Calculated properties

Q: What does r2SCAN give for Ba₂Mg₂ScBi₄ (C2/m, No. 12)?
A: The E_f is -0.8 eV atom⁻¹.

Task: estimate the r2SCAN+D3(BJ) result for a 2D slab of TiS₅ (Cmcm, No. 63) (1L nanosheet).
Answer: E_f -0.7 eV atom⁻¹